Computed values

α-cristobalite SiO2(101) with 4.9 single silanols per nm², Si atom (in C6H18BiClSbSi2; bonded to 3 C and Sb; one of 2 alike) of the adsorbed product of the step O-BiCl2* + Sb(SiMe3)3 → O-BiCl(Sb(SiMe3)2)* + SiMe3Cl (earlier: BiCl3 binds at O-H and loses Cl as HCl), coverage 0.61 per nm² by HSE06 ΔSCF on r2SCAN+rVV10 geometries (remark: not checked against measurements; the product may have lower forms; less sure, as electrons probably drifted into a level that the hole pulls down) → core-level Si 2p3/2 binding-energy shift (relative to Si bonded to 3 C and Sb in gaseous Sb(SiMe3)3) 0.04 eV
Al(111) (clean surface), Si atom (in SiH2; bonded to 2 H, and to 3 Al of the surface) of the adsorbed product of the step SiH2Cl* → SiH2* + Cl* (earlier: SiH2Cl2 dissociates at its bond to Cl), coverage = 0.91/nm2 by RPBE ΔSCF on r2SCAN+rVV10 geometries (remark: not checked against measurements; the product may have lower forms) → core-level Si 2p3/2 binding-energy shift (relative to Si bonded to 2 H and 2 Cl in gaseous SiH2Cl2, after adding the adsorbate-free surface's work function) -5.41 eV
β-Si$_{3}$N$_{4}$(0001) slab terminated by 6.0 NH$_{2}$ and 6.0 NH per square nanometer of surface, Si atom (in a molecule with no bond to the surface; bonded to 3 O and C) of intact adsorbed SiPh(OMe)3, coverage = 0.67/nm2 by r2SCAN ΔSCF on r2SCAN+rVV10 geometries (remark: not checked against measurements) → core-level Si 2p3/2 binding-energy shift (relative to Si bonded to 3 O and C in gaseous SiPh(OMe)3) -0.53 eV, initial-state part of the Si 2p3/2 shift (relative to Si bonded to 3 O and C in gaseous SiPh(OMe)3) 0.22 eV, final-state (screening) part of the Si 2p3/2 shift (relative to Si bonded to 3 O and C in gaseous SiPh(OMe)3) -0.75 eV
H-covered Ge(100)-p(2×1) with all dimers doubly occupied (one H per dimer Ge), Si atom (in Cl3Si; bonded to 3 Cl, and to Ge of the surface) of the adsorbed product of the step Ge-H* + SiCl4 → Ge-SiCl3* + HCl, coverage = 0.78/nm2 by r2SCAN ΔSCF on r2SCAN+rVV10 geometries (remark: not checked against measurements; the product may have lower forms) → core-level Si 2p3/2 binding-energy shift (relative to Si bonded to 4 Cl in gaseous SiCl4) -3.24 eV, initial-state part of the Si 2p3/2 shift (relative to Si bonded to 4 Cl in gaseous SiCl4) -1.06 eV, final-state (screening) part of the Si 2p3/2 shift (relative to Si bonded to 4 Cl in gaseous SiCl4) -2.18 eV
Ta(110) (clean surface), Si atom (in ClH2Si; bonded to 2 H and Cl, and to 3 Ta of the surface) of the adsorbed product of the step SiH2Cl2 → SiH2Cl* + Cl*, coverage = 0.81/nm2 by PBEsol ΔSCF on r2SCAN+rVV10 geometries (remark: not checked against measurements; the product may have lower forms) → core-level Si 2p3/2 binding-energy shift (relative to Si bonded to 2 H and 2 Cl in gaseous SiH2Cl2, after adding the adsorbate-free surface's work function) -3.69 eV
bare Pnma-NiSi(010) (shortest cell edge along b), Si atom (bonded to 2 H and 2 N, and to 2 Ni of the surface) of intact adsorbed SiH2(NEt2)2, coverage = 0.44/nm2 by RPBE ΔSCF on r2SCAN+rVV10 geometries (remark: not checked against measurements; the thin slab distorts; the surface is metastable, as it has a lower form) → core-level Si 2p3/2 binding-energy shift (relative to Si bonded to 2 H and 2 N in gaseous SiH2(NEt2)2, after adding the adsorbate-free surface's work function) -0.44 eV
Pt(111) (clean surface), Si atom (in C3H9Si; bonded to 3 C, and to Pt of the surface) of reacted SiHMe3 (split into C3H9Si (on Pt) and H (on Pt)), coverage = 0.94/nm2 by r2SCAN ΔSCF on r2SCAN+rVV10 geometries (remark: not checked against measurements; other products may be lower) → core-level Si 2p3/2 binding-energy shift (relative to Si bonded to H and 3 C in gaseous SiHMe3, after adding the adsorbate-free surface's work function) -1.06 eV, initial-state part of the Si 2p3/2 shift (relative to Si bonded to H and 3 C in gaseous SiHMe3, after adding the adsorbate-free surface's work function) 1.48 eV, final-state (screening) part of the Si 2p3/2 shift (relative to Si bonded to H and 3 C in gaseous SiHMe3, after adding the adsorbate-free surface's work function) -2.54 eV
Si(100)-(2×1), with one OH and one H on each dimer, and every OH on the same side of the row, Si atom (in F2Si; bonded to 2 F, and to O and Si of the surface) of reacted SiF2 (turned into F2HOSi (with OH from the slab, on Si)), coverage 0.85 per nm² by r2SCAN ΔSCF on r2SCAN+rVV10 geometries (remark: not checked against measurements; the surface is metastable, as it has a lower form; other products may be lower) → core-level Si 2p3/2 binding-energy shift (relative to Si bonded to 2 F in gaseous SiF2) -3.45 eV, initial-state part of the Si 2p3/2 shift (relative to Si bonded to 2 F in gaseous SiF2) -0.56 eV, final-state (screening) part of the Si 2p3/2 shift (relative to Si bonded to 2 F in gaseous SiF2) -2.89 eV